Computed values

trigonal GePbCSn (P3m1), -1.5% equibiaxial strain in (0001) / RPBE / strain energy E<sub>s</sub>: 4.189 meV/atom / mean in-plane normal stress in the tension-positive convention: -1.636 GPa
rutile TiO2 (P42/mnm), +1.5% biaxial strain in the (100) plane / GGA-PBE / strain energy E<sub>s</sub>: 4.804 meV/atom / mean in-plane normal stress in the tension-positive convention: 4.822 GPa
tetragonal Sc<sub>3</sub>GaAlN<sub>5</sub> (I4mm), +1.5% equibiaxial strain in (001) / MACE-MPA-0+D3(BJ) (machine-learned potential) / strain energy E<sub>s</sub>: 5.300 meV/atom / mean in-plane normal stress in the tension-positive convention: 5.249 GPa
TbCuIn (P-62m), -2.25% biaxial strain in the (0001) plane, other dimensions held / PET-OMat-S (machine-learned potential) / strain energy E<sub>s</sub>: 12.54 meV/atom / mean in-plane normal stress in the tension-positive convention: -4.296 GPa
rhombohedral GdInN<sub>2</sub> (R-3m), +1% equibiaxial strain in (0001) / PET-OMat-S (machine-learned potential) / strain energy E<sub>s</sub>: 2.707 meV/atom / mean in-plane normal stress in the tension-positive convention: 3.009 GPa
Ag6GeCrS8 (Pm), +1% biaxial strain in the (010) plane / PET-OMAD-S (machine-learned potential) / strain energy E<sub>s</sub>: 0.980 meV/atom / mean in-plane normal stress in the tension-positive convention: 0.720 GPa
monoclinic ordered CoGe<sub>0.5</sub>Si<sub>0.5</sub> (P2<sub>1</sub>), shear strain of +3% between the [001] and [010] directions / PET-OMat-S (machine-learned potential) / strain energy E<sub>s</sub>: 3.270 meV/atom / shear stress: 2.972 GPa
cubic ordered HgTe<sub>0.25</sub>Se<sub>0.75</sub> (P-43m), +1% equibiaxial strain in (001) / Stillinger-Weber (force field) / strain energy E<sub>s</sub>: 1.044 meV/atom / mean in-plane normal stress in the tension-positive convention: 0.562 GPa
tetragonal tungsten trioxide (P4/nmm), -1.5% equibiaxial strain in (100) / PBE+SOC (remark: doubtful: it includes the strain energy of another functional's geometry) / strain energy E<sub>s</sub>: 11.93 meV/atom
monoclinic Os<sub>2</sub>P<sub>2</sub>NCl (Pc), -2.25% [010] uniaxial strain / SevenNet-l3i5 (machine-learned potential) / strain energy E<sub>s</sub>: 3.639 meV/atom / applied uniaxial stress (σ > 0 for tension): -3.094 GPa
trigonal WMo<sub>3</sub>S<sub>4</sub>Se<sub>4</sub> (P3m1), +3% [11-20] uniaxial strain / PBE+D3(BJ) / strain energy E<sub>s</sub>: 9.457 meV/atom / applied uniaxial stress (σ > 0 for tension): 5.343 GPa
cubic perovskite cesium cadmium fluoride (Pm-3m), +1% [110] uniaxial strain / GGA-PBE / strain energy E<sub>s</sub>: 0.350 meV/atom / applied uniaxial stress (σ > 0 for tension): 0.591 GPa
trigonal SnBi<sub>4</sub>Te<sub>7</sub> (P-3m1), -1.5% equibiaxial strain in (0001) / DFT-LDA / strain energy E<sub>s</sub>: 3.317 meV/atom / mean in-plane normal stress in the tension-positive convention: -1.119 GPa
orthorhombic HfSi<sub>2</sub>O<sub>6</sub> (C222), shear strain of +3.6% between the [100] and [010] directions / GGA-PBE / strain energy E<sub>s</sub>: 1.890 meV/atom / shear stress: 1.000 GPa
rock-salt yttrium nitride, +1.6% strain along [110], no Poisson relaxation / PET-OMat-S+D3(BJ) (machine-learned potential) / strain energy E<sub>s</sub>: 3.576 meV/atom / applied uniaxial stress (σ > 0 for tension): 4.941 GPa
monoclinic HfPtS<sub>4</sub> (P2/m), +3% [100] uniaxial strain / PET-MAD-S 1.6+D3(BJ) (machine-learned potential) / strain energy E<sub>s</sub>: 1.570 meV/atom / applied uniaxial stress (σ > 0 for tension): 0.736 GPa
MgZnSe2 (R3m), -1.5% uniaxial strain along [0001] / PET-OMAD-S+D3(BJ) (machine-learned potential) / strain energy E<sub>s</sub>: 1.194 meV/atom / applied uniaxial stress (σ > 0 for tension): -1.076 GPa
monoclinic MgCd<sub>2</sub>SeTe<sub>2</sub> (Cm), +3% [010] uniaxial strain / r2SCAN+D4 / strain energy E<sub>s</sub>: 3.429 meV/atom / applied uniaxial stress (σ > 0 for tension): 1.148 GPa
willemite-II silicon nitride, +1.5% [111] uniaxial strain / PW91 (remark: doubtful: it includes the strain energy of another functional's geometry) / strain energy E<sub>s</sub>: 0.905 meV/atom
monoclinic Zn<sub>2</sub>BiNbN<sub>4</sub> (Pm), -0.75% equibiaxial strain in (010) / GGA-PBEsol / strain energy E<sub>s</sub>: 1.138 meV/atom / mean in-plane normal stress in the tension-positive convention: -1.661 GPa
tetragonal NaSr<sub>2</sub>SiI (P4mm), +2% strain along [001], no Poisson relaxation / GGA-PBEsol / strain energy E<sub>s</sub>: 1.072 meV/atom / applied uniaxial stress (σ > 0 for tension): 0.464 GPa
orthorhombic CuCo<sub>2</sub>Ni (Pmm2), shear strain of +2.25% between the [100] and [001] directions / MACE-MPA-0 (machine-learned potential) / strain energy E<sub>s</sub>: 1.358 meV/atom / shear stress: 1.739 GPa
IrCoNi2Si4 (Pm), +2.4% biaxial strain in the (001) plane, other dimensions held / GFN1-xTB (tight binding) (remark: doubtful: it relaxed to a cell whose proportions differ from the given one's by over 8%) / strain energy E<sub>s</sub>: 13.58 meV/atom / mean in-plane normal stress in the tension-positive convention: 6.012 GPa
trigonal Ga<sub>2</sub>AlAs<sub>2</sub>Sb (P3m1), +0.5% [11-20] uniaxial strain / r²SCAN / strain energy E<sub>s</sub>: 0.208 meV/atom / applied uniaxial stress (σ > 0 for tension): 0.533 GPa
rhombohedral Ti<sub>5</sub>CN<sub>4</sub> (R-3m), -1% equibiaxial strain in (0001) / PET-OMAD-S (machine-learned potential) / strain energy E<sub>s</sub>: 2.984 meV/atom / mean in-plane normal stress in the tension-positive convention: -5.142 GPa
wolframite-type scandium tantalate, +3% strain along [001], no Poisson relaxation / SevenNet-l3i5 (machine-learned potential) / strain energy E<sub>s</sub>: 9.523 meV/atom / applied uniaxial stress (σ > 0 for tension): 8.401 GPa
tetragonal ordered Cd<sub>0.5</sub>Zn<sub>0.5</sub>S (P-4m2), +0.5% equibiaxial strain in (110) / Stillinger-Weber (force field) / strain energy E<sub>s</sub>: 0.360 meV/atom / mean in-plane normal stress in the tension-positive convention: 0.524 GPa
tetragonal NiCuAl<sub>2</sub> (P4/mmm), -1% equibiaxial strain in (001) / MACE-MPA-0 (machine-learned potential) / strain energy E<sub>s</sub>: 0.625 meV/atom / mean in-plane normal stress in the tension-positive convention: -0.798 GPa
rhombohedral bismuth antimonide (R3m), +1.5% [0001] uniaxial strain / DFT-LDA / strain energy E<sub>s</sub>: 0.751 meV/atom / applied uniaxial stress (σ > 0 for tension): 0.570 GPa
orthorhombic TaNbW<sub>2</sub>S<sub>8</sub> (Pmm2), (010) in-plane biaxial strain of +4.5%, no out-of-plane cell relaxation / PBE+D3(BJ) / strain energy E<sub>s</sub>: 57.11 meV/atom / mean in-plane normal stress in the tension-positive convention: 10.49 GPa
rhombohedral BiSb<sub>7</sub>Te<sub>12</sub> (R3m), (0001) in-plane biaxial strain of +2%, no out-of-plane cell relaxation / PET-OMAD-S+D3(BJ) (machine-learned potential) / strain energy E<sub>s</sub>: 7.107 meV/atom / mean in-plane normal stress in the tension-positive convention: 1.785 GPa
phosphorus, 2D sheet, -1.6% in-plane biaxial strain / GGA-PBE / strain energy E<sub>s</sub>: 5.285 meV/atom / mean in-plane 2D stress (positive = tensile): -1.407 N/m